DFT results

formula & symmetry & case & functional & remark & result \\
\hline
bare W(110) & - & reaction MoCp2H2 → MoH(C5H5)2* + H* (MoCp2H2 = bis(cyclopentadienyl)dihydridomolybdenum) at a full inhibitor layer of bis(dimethylamino)dimethylsilane (bound by SiMe2(NMe2)2 → SiC4H12N* + C2H6N*; 1.3 per nm²), 1.48 nm² cell & r2SCAN+rVV10 & the inhibitors move aside, over an unknown barrier & Bader partial charge on the reacting W atom in the transition-state structure 0.19 e; Bader partial charge on the reacting Mo atom in the transition-state structure 0.86 e; Bader partial charge on the reacting H atom in the transition-state structure -0.41 e \\
H interstitial in amorphous InGaZnO4 & - & averaged over samples & HSE06 & a learned potential made the glass; the activation energy is too high, to judge by measurements & Em (long-range, from the deepest site), q = +1 1.39 eV \\
La3Pd4Ge4 & Immm & r2SCAN structure, axes a < b < c & LAK + Boltzmann transport with a constant mean free path & the same calculation in r2SCAN missed its lab check; so anisotropic that a polycrystal's value can lie far from the mean & ordinary RH at 295 K (H ∥ a, low-field limit, negative if electron-like) 3.70 ×10⁻¹⁰ m³/C; ordinary low-field Hall coefficient RH for B ∥ b at 295 K (negative for electrons) 3.28 ×10⁻¹⁰ m³/C; 295 K low-field ordinary Hall coefficient (B along c, electrons negative, holes positive) -0.600 ×10⁻¹⁰ m³/C; ordinary ⟨RH⟩ (295 K, B → 0, orientation average) 2.13 ×10⁻¹⁰ m³/C \\
Ti-doped polar orthorhombic Hf0.5Zr0.5O2 (Pca2₁) with Ti on 9.38% of cation sites & - & no applied stress, one SQS realization with cell contents Zr15Hf14Ti3O64 & r2SCAN+rVV10 & not checked against measurements & theoretical bandgap energy (counting any defect levels) 3.42 eV \\
gas-phase reaction AlEt3(C2H4) → AlEt3 + C2H4 & - & - & PBE0-D3(BJ) & this method missed its lab check; a ligand is only loosely held & bond dissociation enthalpy at 298 K 38.3 kJ/mol; reaction entropy at a temperature of 298 K and a pressure of 1 bar 147 J/(mol K) \\
free-standing (0001) film of 5 cation layers cut from layered hexagonal (P63/mmc) ZnO & - & 3.4 x 3.4 x 4.4 Å reference cell for hkl, uncovered surfaces & r2SCAN+rVV10 & not checked against measurements; the k-mesh can miss a band edge & average ionization potential of the two surfaces 5.78 eV; χ (mean of both faces) 4.12 eV; theoretical bandgap energy (counting any surface states) 1.66 eV \\
model ruthenium native oxide, disordered RuO2 on Ru(0001), OH density 3.8 per nm² & - & reaction MoOF4 → MoOF3* + F*, A = 1.57 nm² per cell & r2SCAN+rVV10 & a structure isn't fully relaxed; one patch of a glass that a learned potential made & Bader partial charge on the reacting Ru atom in the transition-state structure 1.34 e; Bader partial charge on the reacting O atom in the transition-state structure -0.99 e; Bader partial charge on the reacting Mo atom in the transition-state structure 2.86 e; Bader partial charge on the reacting F atom in the transition-state structure -0.64 e \\
the gas-phase dissociation BMe2(SiCl3)⁺ → BMe2 + SiCl3⁺ & - & - & ωB97M-V//ωB97X-D3(BJ) & not checked against measurements & reaction energy for dissociation at 0 K 2.50 eV \\
a-In-Ga-Zn-O with an In:Ga:Zn atomic ratio of 1:4:1 & - & - & r2SCAN & a learned potential made the glass & 4-fold coordinated In fraction 5 %; 5-fold coordinated In fraction 49 %; 6-fold coordinated In fraction 45 %; 7-fold coordinated In fraction 1 % \\
Σ11 (7 7 10)/(1 1 14)[1-10] asymmetric tilt grain boundary in bcc Mo & - & - & r2SCAN & not checked against measurements & work of separation (W_sep) 4.53 J m-2 \\
FeB-type hafnium monosilicide & - & structure optimized with r2SCAN, axes chosen so that a > c > b & r2SCAN & - & specific Sharvin conductance, (111) plane 0.242 ×10¹⁵ S/m² \\
Ca-Zr co-doped wurtzite AlN with 16.7% Ca and 16.7% Zr on the cation sites & - & single-domain (0001) epitaxial film, -3% biaxial strain, alloy modeled by one Al32Ca8Zr8N48 SQS & r2SCAN+rVV10 & this method missed its lab check & clamped-film piezoelectric coefficient d33,f along the film normal 3.86 pm/V \\
freestanding anatase (I41/amd) TiO2 (100) slab with 8 cation layers & - & +2% in-plane biaxial strain, unpassivated & one-shot HSE06 on r2SCAN+rVV10 orbitals and geometries & not checked against measurements & E_surf (mean of both faces, relative to the equally strained crystal) 0.73 J m-2 \\
Ru(0001), with a quarter layer of O in hcp hollows (2×2) & - & Ta atom (bonded to 5 Cl, and to O of the surface) of intact adsorbed TaCl5, coverage 0.99 per nm² & r2SCAN ΔSCF on r2SCAN+rVV10 geometries & its lab check passed, but had no case like this; its calibration, in a metal, may not carry over; less sure for a transition metal in a compound & tantalum 4f7/2 electron binding energy below the Fermi level after calibration against a single experimental peak 24.78 eV \\
amorphous In-Zn-O with In:Zn = 2:1 & - & O atom (bonded to 3 In and 1 Zn; 3.03 Å from the defect) (the lower in coupling of 2 such) at interstitial H (charge -1; as H on metal; nearest metals Zn at 1.7 Å, In at 1.8 Å, Zn at 3.0 Å, In at 3.2 Å and In at 3.3 Å) & HSE06 on r2SCAN geometries & such values missed their lab check; a learned potential made the glass; usually not the lowest form at this charge & ¹⁷O C_Q 2.92 MHz \\
amorphous indium gallium zinc oxide with an atomic ratio of In:Ga:Zn = 1:2:1 & - & Zn atom (bonded to 4 O; 3.41 Å from the defect) at an O vacancy holding one H (charge +1; as H on metal; the missing O was bonded to 1 In, 2 Ga and 1 Zn; nearest metals Zn at 1.9 Å, In at 2.0 Å, Ga at 2.4 Å, Ga at 2.9 Å and Ga at 3.2 Å) & LAK on r2SCAN geometries & such values missed their lab check; a learned potential made the glass; includes a lasting rearrangement of the glass; the sign means little, as η is near 1 & ⁶⁷Zn NMR quadrupolar coupling parameter C_Q 16.1 MHz \\